PET-OMat-S (machine-learned potential) gives HgNa3 (space group No. 225) (at 1.5 GPa) (remark: without LO-TO splitting) a top zone-centre optical mode of 156 cm^-1. PBE predicts that AlCu (space group No. 187) (remark: without LO-TO splitting) has a top zone-centre optical mode of 302 cm^-1.